At the r²SCAN+rVV10 level, Bi₂AsTe (R3̄m) shows a calculated band-gap energy of 0.0 eV.
At the HSE06 level, Lu₃InN₂ (P6₃/mmc) shows a calculated band-gap energy of 0.0 eV.
At the HSE06 level, AcN₂ (C2/c) shows a calculated band-gap energy of 0.0 eV.
At the HSE06 level, Co₈RhGe₈Te₇ (P1) shows a calculated band-gap energy of 0.3 eV.
At the HSE06 level, Na3GdI3Br3 (R3) shows a calculated band-gap energy of 4.2 eV.
According to HSE06+D3, AlTe (P63/mmc) has a calculated band-gap energy of 1.1 eV.
According to HSE06, Ca3Fe4V6O24 (P-1) has a calculated band-gap energy of 3.8 eV.
At the HSE06 level, ZrSnSe₄ (P3̄m1) shows a calculated band-gap energy of 1.0 eV.
According to DD-r²SCANH with spin-orbit coupling, Ba2Ge2Se5 (Pnma) has a calculated band-gap energy of 2.4 eV.
At the r²SCANh level, HgZn7In16O32 (P-43m) shows a calculated band-gap energy of 2.6 eV.
Experimentally, NaBi (P4/mmm) has a band gap of 0 eV (L1_0, a metal, no gap). According to r²SCAN+rVV10, NaBi (P4/mmm) has a calculated band-gap energy of 0.0 eV.
According to HSE06, BaTeS₃ (Pnma) has a calculated band-gap energy of 2.7 eV.